Calculated properties

SrMgSe2 (space group R-3m), Rb_Sr, -1.5% biaxial strain in the (0001) plane (cubic {111}), 1 in 7 substituted; PBEsol+D3 (remark: doubtful: it includes the strain energy of another functional's geometry); substitution energy 3.1 eV
Mg2SSe (space group P3m1), (11-20) facet, 12.5 Å thick film; PET-OMAD-S (machine-learned potential); surface energy 0.5 J/m²
SrBiO2I (space group Cmcm), (100) facet, 11.7 Å thick film; HSEsol; computed smallest direct gap 2.555 eV
CaZn2Sb2, (10-11) film, about 14 Å thick; PBE; ionization potential 3.9 eV
AlCu (space group P4/mmm), (110) facet, 11.8 Å thick film; PBEsol; surface energy 1.3 J/m²
MgZn3O4 (space group Pm); AM05; formation energy -1.7 eV per atom
brucite (H2MgO2), nanosheet, thickness 1 layer; TPSS; ionization potential 4.5 eV
Ta2W2Ge3Si5 (space group Pm), Vac_Ta× (next to 3 Ge and 7 Si), simulation box of 24 atoms; rev-vdW-DF2; density of states within about 0.4 eV of the Fermi level 0.317 states/eV per atom
Ag3Al (space group I4/mmm), (100) facet, 8.0 Å thick film; PET-OMAD-S (machine-learned potential); surface energy 1.2 J/m²
VSn2S2Se4 (space group C2/m); PET-OMat-S (machine-learned potential) (remark: doubtful: it includes the strain energy of another functional's geometry); formation energy -0.4 eV per atom
GeBi2SeTe3 (space group R3m); vdW-DF-C09; formation energy -0.3 eV per atom
W3MoO8 (space group Imm2); PBE+D3(BJ); formation energy -1.9 eV per atom